DFT results

We ran rev-vdW-DF2 on the band of the antisymmetric C-H stretch of CH3 bonded to N (the lower in wavenumber of 2 such; 2 modes per cell) at the reacting site before the step (O)2Hf(NEtMe)2* + H2O → (O)2Hf(NEtMe)(OH)* + HNEtMe (earlier: Hf(NEtMe)4 binds at O-H and loses NEtMe as HNEtMe, then the grafted group loses NEtMe as HNEtMe to another O-H) on a-SiO2 with 4.1 surface OH sites per nm² (cell area 1.5 nm²) (remark: not checked against measurements; one small patch, and a learned potential made the glass) and found that its infrared band strength per cell for out-of-plane polarisation is 6.8 km/mol.